| formula | symmetry | theory | remark | spontaneous electric polarisation (P<sub>s</sub>) [μC/cm2] | upper bound on the polarization switching barrier [meV per atom] | polar double-well depth (upper bound) [meV per atom] | upper limit on the intrinsic ferroelectric switching field E<sub>sw</sub> [MV/cm] | total-energy difference E(nonpolar reference) − E(polar) [meV per atom] |
|---|---|---|---|---|---|---|---|---|
| La2Zr2O7 | Cmc21 | r2SCAN | - | 14.3 | 33.6 | 33.6 | 39.3 | 33.6 |
| orthorhombic Cd<sub>2</sub>ZnSe<sub>2</sub>S | Cmc2<sub>1</sub>, No. 36 | r2SCAN+rVV10 | - | 52.4 | 120 | 120 | 26.5 | 120 |
| orthorhombic HgZnO<sub>2</sub> | Pna2<sub>1</sub>, No. 33 | r2SCAN | - | 32.9 | 76.5 | 76.5 | 35.9 | 76.5 |
| rhombohedral BiMg<sub>2</sub>FeO<sub>6</sub> | R3, No. 146 | r2SCAN+U | - | 80.8 | 112 | 47.7 | 69.1 | 47.7 |
| monoclinic KTbGeS<sub>4</sub> | P2<sub>1</sub>, No. 4 | r2SCAN+rVV10 | 4f levels left out | 11.1 | 10.9 | 10.9 | 9.9 | 10.9 |
| Nb9O21(PO4) | C2 | r2SCAN | - | 4.1 | 0.6 | 0.6 | 2.6 | 0.6 |
| orthorhombic Mg<sub>4</sub>Te<sub>3</sub>S | Pmn2<sub>1</sub>, No. 31 | r2SCAN+rVV10 | - | 46.2 | 86.2 | 86.2 | 23.5 | 86.2 |
| orthorhombic Zn<sub>2</sub>GaTaN<sub>4</sub> | Pmn2<sub>1</sub>, No. 31 | r2SCAN | - | 127 | 145 | 145 | 28.4 | 145 |